{"compound": "YAg6Sn6", "space_group": "Immm", "method": "DFT (r2SCAN)", "interband ε2 (0.5 eV)": 111, "interband ε2 (0.75 eV)": 67, "interband ε2 (1 eV)": 47, "interband ε2 (1.25 eV)": 40, "interband ε2 (1.5 eV)": 35, "interband ε2 (2 eV)": 25}
{"compound": "SbOF (antimony(III) oxyfluoride)", "space_group": "Pnma", "method": "r²SCAN+rVV10", "electrons per atom (filled shells, Sb 5s)": 1.6, "band centre from the valence band top (filled shells, Sb 5s) [eV]": -5.84, "electrons per atom (filled shells, Sb 5p)": 1.4, "band centre from the valence band top (filled shells, Sb 5p) [eV]": -3.73, "electrons per atom (filled shells, O 2p)": 5.0, "band centre from the valence band top (filled shells, O 2p) [eV]": -3.31}
{"compound": "Y4W2Al3C3", "space_group": "C2/c", "method": "DFT (r2SCAN)", "mean Bader charge (Y) [e]": 1.61, "mean Bader charge (W) [e]": 0.52, "mean Bader charge (Al) [e]": -0.63, "mean Bader charge (C) [e]": -1.87}
{"compound": "Mn6Ga2CN", "space_group": "Fm-3m", "method": "DFT (r2SCAN)", "remark": "metallic, and in good metals electrons carry most of the heat", "bulk over shear modulus": 1.59, "longitudinal sound speed [km/s]": 5.82, "transverse sound speed [km/s]": 3.40, "mean sound speed [km/s]": 3.77, "Debye temperature [K]": 486, "minimum lattice thermal conductivity [W/(m K)]": 1.3}
{"compound": "TaCrRh6", "space_group": "P4/mmm", "method": "DFT (r2SCAN)", "states at Fermi level with spin-orbit coupling [per eV per atom]": 0.75, "cohesive energy with spin-orbit coupling [eV/atom]": 5.69}
{"compound": "CaIr6Ge3Si", "space_group": "P-6m2", "method": "DFT (r2SCAN)", "electrons per atom (filled shells, Ir 5d)": 8.1, "band centre from the Fermi level (filled shells, Ir 5d) [eV]": -3.19, "electrons per atom (filled shells, Ge 4s)": 1.4, "band centre from the Fermi level (filled shells, Ge 4s) [eV]": -9.67, "electrons per atom (filled shells, Ge 4p)": 2.9, "band centre from the Fermi level (filled shells, Ge 4p) [eV]": -4.39}
{"compound": "YAg5Cl8", "space_group": "I-4", "method": "DFT (r2SCAN)", "electron density of states mass [m_e]": 0.34, "effective density of conduction states at 300 K [per cm³]": 5e+18, "distance to the next conduction band [eV]": 1.23, "hole mass [m_e]": 1.8, "hole density of states mass [m_e]": 4.0, "effective density of valence states at 300 K [per cm³]": 2e+20}
{"compound": "LaCu2Si", "space_group": "R-3m", "method": "DFT (r2SCAN)", "permittivity at 633 nm (ε1)": -0.48, "permittivity at 633 nm (ε2)": 16}